According to DD-PBE0 on HSE06 geometries, N at a substitutional site in diamond cubic Si (charge 0, spin 1/2, about C3v symmetry, nucleus: Si with 4 Si at 2.35 to 2.36 Å, 5.83 Å from the atom with the most spin, mean of 3 alike) has a Voronoi spin population of the atom of 0.018 electrons.